Computed values

Task: estimate the PBEsol + transition-state theory with r2SCAN vibrations result for the tungsten vacancy on Si-terminated C11b WSi₂(112) (top atoms shifted to the lowest form found in the cut's own cell) (remark: the same calculation in r2SCAN missed its lab check on pure metals' adatoms; its lowest form is Si vacancy plus W vacancy plus Si adatom; a lower path may exist; may depend on the cell's size; this form of the face wouldn't be stable in equilibrium).
Answer: log10 of the defect diffusion coefficient along [11-1] in cm²/s at 300 °C -40.0

Task: estimate the PBEsol on HSE06 geometries result for a Ru substitutional on Sn (Ru_{Sn}) in cassiterite (SnO₂) (charge 0, spin 1, about D2h symmetry, nucleus: O with 3 Sn at 2.06 to 2.07 Å, 4.25 Å from the atom with the most spin, mean of 8 alike).
Answer: isotropic ¹⁷O HFCC -0.38 MHz, axial component of the ¹⁷O hyperfine tensor, (A∥ − A_iso)/2 -0.42 MHz, nuclear quadrupole coupling constant of ¹⁷O 6.51 MHz and local spin population from Voronoi analysis 0.004 electrons

Q: What does LAK on r2SCAN geometries give for an O atom (bonded to 2 In and 2 Ga; 2.52 Å from the defect) at an O vacancy (charge +2; the missing O was bonded to 2 In and 1 Ga; nearest metals Ga at 2.1 Å, In at 2.4 Å, In at 2.4 Å, In at 3.5 Å and Ga at 3.7 Å) in amorphous oxide with a metal composition of In:Ga:Zn = 3:2:1 (remark: such values missed their lab check; a learned potential made the glass; the sign means little, as η is near 1)?
A: The NQCC C_Q for ¹⁷O is 2.17 MHz.

Q: What does LAK with a full core hole on r2SCAN geometries give for an O atom (neighbours Zn at 1.90 Å (which has 4 O), Zn at 1.96 Å (4 O), Zn at 1.97 Å (4 O), Zn at 2.03 Å (4 O)) in amorphous gallium zinc oxide with an atomic Ga:Zn ratio of 1:5 (defect-free, quenched sample 4, 1 eV broadening, energy scale calibrated to ZnO's measured peak) (remark: not checked against measurements; a learned potential made the glass)?
A: The cross section at the 1st of 3 maxima in the O K-edge NEXAFS spectrum is 0.90 Mb, the cross section at the 2nd of 3 maxima in the O K-edge NEXAFS is 0.82 Mb and the O K-edge XAS peak height (absolute cross section, 3rd of 3 peaks) is 0.83 Mb.

Task: estimate the optB86b-vdW on r2SCAN geometries result for Be diffusion by exchange with a vacancy in Hf in P6₃/mmc (on Hf's site, paired with a vacancy of Hf) (remark: the same calculation in r2SCAN missed its lab check on differences between solutes).
Answer: diffusion activation energy at the equilibrium vacancy concentration 3.15 eV and activation energy of diffusion at a fixed vacancy concentration 0.82 eV

Q: What does DD-r2SCAN give for a Si substitutional on P (Si_{P}) in GaP (net spin 1 μB at charge 0 and 0 μB at charge -1)?
A: The ΔQ (0/-1) is 1.05 amu^½ Å and the largest shift in atomic position between the relaxed 0 and -1 charge states is 0.05 angstrom.

Q: What does DFT-HSE06 give for a Pt substitutional on Si (Pt_{Si}) in Si₂CN₄ in Aea2?
A: The closest platinum–nitrogen distance, charge state +1 is 1.89 angstrom, the Pt off-site displacement, q = +1 is 0.38 angstrom, the closest platinum–nitrogen distance, charge state 0 is 1.98 angstrom, the Pt off-site displacement, q = 0 is 0.45 angstrom, the closest platinum–nitrogen distance, charge state -1 is 2.01 angstrom and the Pt off-site displacement, q = -1 is 0.53 angstrom.

Task: estimate the DFT (LDA) result for an antiparallel bilayer of GeI2 sliding from AbC AcB to AbC BaC stacking (sites lettered from the bottom, anions in capitals) (remark: not checked against measurements; the LDA lacks long-range dispersion).
Answer: binding energy per area between adjacent layers 9.00 meV/Å²

Q: What does rev-vdW-DF2//r2SCAN+rVV10 give for the ligand transfer O* + Hacnac → O-H* + acnac* (acnac = 4-iminopent-2-en-2-olate), which hands acnac to a top Y atom (originally bonded to 5 O) on clean Y₂O₃(111) slab with the bixbyite structure (1.94 nm² cell) (remark: not checked against measurements)?
A: The reactant adsorption energy before reaction (negative means binding) is -1.66 eV.

Task: estimate the PBEsol on r2SCAN geometries result for an excess Ba atom in non-crystalline Si₂N₂O (charge +2, Fermi level at mid-gap, mean over cells' lowest sites) (remark: not checked against measurements; a learned potential made the glass).
Answer: formation energy in the Ba-rich limit (bulk Ba reference) -1.65 eV and formation energy with μ_Ba set to the energy of an isolated Ba atom -3.77 eV

Q: What does harmonic transition-state theory on optB88-vdW//rev-vdW-DF2 give for HCl* decomposition into Cl* and H* on the Si-terminated (110) surface of Mo₃Si precovered with 11.8 N atoms per nm² (1.35 nm² cell) (remark: the same calculation in rev-vdW-DF2 missed its lab check on clean surfaces' barriers; the surface itself rearranges; the layer rearranges into a higher form than its reference, and a lower one may exist; the layer has a lower arrangement that the search missed; counts from the reactant's rearranged layer; the top may be too high, as its layer is in a higher form than the reactant's; may include a further rebuilding of the surface; the barrier may be far too high, as the top wasn't joined to the reactant; no saddle, as the path falls straight to the products)?
A: The log10 of the backward rate constant in site⁻¹ s⁻¹ at 300 °C and unit coverages is -17.3.

Q: What does rev-vdW-DF2 give for the reaction Si3H8* → SiH3SiH2SiH2* + H* on Si-terminated IrSi(011) (axes b < a < c) precovered with 2.5 CH2CHCH2 per nm² (1.57 nm² cell) (remark: this method missed its lab check on clean surfaces' barriers; the saddle has no imaginary mode on a rigid slab; the layer rearranges into a higher form than its reference, and a lower one may exist; any barrier to entering the layer is left out; the saddle is mainly another motion than the bond's breaking)?
A: The saddle-point energy with respect to the gaseous reactant is 0.09 eV.

Q: What does PBEsol ΔSCF on r2SCAN+rVV10 geometries give for a surface Cu atom (bonded to 9 Cu, and to Cl and Ge of the adsorbate; 0.1 Å above the adsorbate-free surface's top heavy atom; one of 2 alike) beside intact adsorbed GeCl2 on bare Cu(111) (coverage 1.14 per nm²) (remark: its lab check passed, but had no case like this; at best metastable, as a reacted form is lower)?
A: The Cu 2p3/2 binding energy (referenced to the Fermi level, calibrated to one measured line) is 932.73 eV and the Cu 2p3/2 binding energy shift relative to the substrate peak is -0.08 eV.

Q: What does r2SCAN on HSE06 geometries give for interstitial F complexed with a P substitutional on Si (Fᵢ–P_{Si}) in 4H-SiC (4H polytype, charge +1, spin 1/2, on the quasi-cubic site of Si, about C1 symmetry, nucleus: Si with 4 C at 1.83 to 1.88 Å, 1.83 Å from the atom with the most spin) (remark: this charge is never the stable one; the isotropic part lacks core polarization)?
A: The isotropic hyperfine interaction with the ²⁹Si nucleus is 32.8 MHz and the b(²⁹Si) (A∥ = a + 2b) is 0.54 MHz.

Task: estimate the PBEsol on HSE06 geometries result for a B substitutional on Si complexed with an Al substitutional on Si (B_{Si}–Al_{Si}) in sinoite (Si₂N₂O) (charge 0, spin 1, about C1 symmetry, nucleus: Si with 1 O at 1.62 Å and 3 N at 1.70 to 1.77 Å, 1.77 Å from the atom with the most spin) (remark: the isotropic part lacks core polarization).
Answer: isotropic hyperfine interaction with the ²⁹Si nucleus 10.4 MHz and b(²⁹Si) (A∥ = a + 2b) 0.17 MHz

Q: What does optB88-vdW//rev-vdW-DF2 give for the splitting of surface-bound SiH₂I₂ into surface-bound SiHI₂ and H on the Co/Si-terminated (100) face of CoSi already carrying 8.5 adsorbed chlorine atoms per square nanometer (1.17 nm² cell) (remark: the same calculation in rev-vdW-DF2 missed its lab check on clean surfaces' barriers; the layer rearranges into a higher form than its reference, and a lower one may exist; it binds differently on the clean surface; the clean surface's value is doubtful)?
A: The change in transition-state energy from the clean surface, with both energies relative to the gas is 3.48 eV.

Q: What does HISS give for V_O–N complex near the a-HfO₂/a-In₂O₃ interface (2.4 Å into the amorphous In2O3 from interface 1) (remark: one site in one model; a lower structure may be missing; includes a wider rearrangement of the stack; not checked against measurements)?
A: The detachment energy of nitrogen as a free atom when the Fermi level lies at the valence band edge of amorphous In₂O₃ is 8.44 eV and the detachment energy of nitrogen as a free atom when the Fermi level lies at midgap of amorphous In₂O₃ is 3.99 eV.

Task: estimate the transition-state theory with Eckart tunneling on PBE0-D3(BJ)//ωB97X-D3(BJ) result for the homogeneous gas-phase protolytic reaction between Al(C₂H₅)₂F and HF producing Al(C₂H₅)F₂ and C₂H₆ (remark: the same calculation in ωB97M-V missed its lab check on rates; overstated, as the saddle lies below the reactants).
Answer: base-10 logarithm of the limiting high-pressure rate constant k∞ in cm³ molecule⁻¹ s⁻¹ at 100 °C -10.1, base-10 logarithm of the limiting high-pressure rate constant k∞ in cm³ molecule⁻¹ s⁻¹ at 200 °C -10.7, base-10 logarithm of the limiting high-pressure rate constant k∞ in cm³ molecule⁻¹ s⁻¹ at 300 °C -11.1 and base-10 logarithm of the limiting high-pressure rate constant k∞ in cm³ molecule⁻¹ s⁻¹ at 400 °C -11.4

Q: What does DFT-HSE06 give for interstitial As (Asᵢ) in zinc-blende ZnS (remark: the guest may have taken a host atom's site)?
A: The closest arsenic–sulfur distance, charge state +3 is 2.26 angstrom and the closest arsenic–sulfur distance, charge state +2 is 2.28 angstrom.

Q: What does optB88-vdW//rev-vdW-DF2 give for the elementary step (CH₃)₂NNH₂* → CH₃N(CH₂)NH₂* + H* on Rh(111) precovered with 1.9 cyclopentadienyl groups per nm² (1.57 nm² cell) (remark: the same calculation in rev-vdW-DF2 missed its lab check on clean surfaces' barriers; the clean surface's cell may differ in width)?
A: The change in transition-state energy from the clean surface, with both energies relative to the gas is 0.41 eV.

Task: estimate the G0W0 from r2SCAN + r2SCAN relaxation energies result for a Nb substitutional on La (Nb_{La}) in C-type La₂O₃ (on the 24d site with 6 O neighbours at a mean 2.45 Å) (remark: less sure for a partly filled d or f shell; r2SCAN misplaces the host's 4f levels; a charge may not be stable; the host's gap may be too narrow; not converged with the cell's size; not checked against measurements).
Answer: (2+/+) charge transition level above the VBM 4.32 eV and (+/0) charge transition level above the VBM 4.27 eV

Task: estimate the DD-r2SCAN result for a Cr substitutional on Al (Cr_{Al}) in AlAs (net spin 3 μB at charge 0 and 4 μB at charge -1).
Answer: ΔQ (0/-1) 2.31 amu^½ Å and largest shift in atomic position between the relaxed 0 and -1 charge states 0.13 angstrom

Q: What does RPBE ΔSCF on r2SCAN+rVV10 geometries give for an F atom (in F5W; bonded to W; F-W 1.87 Å) of the adsorbed product of the step WF6 → WF5* + F* on bare Pt(111) surface (coverage 0.94 per nm²) (remark: its lab check passed, but had no case like this; the program warned about the relaxation's electronic state; the product may have lower forms; a charge-transfer final state, so the main line may lie higher)?
A: The F 1s binding energy (referenced to the Fermi level, calibrated to one measured line) is 683.58 eV.

Q: What does DFT-r2SCAN give for an In atom (bonded to 6 O; 3.19 Å from the defect) at an O vacancy (charge +2; the missing O was bonded to 3 In; nearest metals In at 2.5 Å, In at 2.6 Å, In at 2.9 Å, Ga at 3.1 Å and In at 3.2 Å) in amorphous indium gallium oxide with an atomic In:Ga ratio of 3:1 (remark: not checked against measurements; a learned potential made the glass; includes a lasting rearrangement of the glass; without the cell's charged background, about 0.2 eV higher per unit of positive charge; with the core hole its sign may differ)?
A: The In 1s binding energy shift without final-state effects, relative to the In average in the defect-free film is 0.30 eV and the initial-state ΔBE(In 1s) vs. the same atom without the defect is 0.04 eV.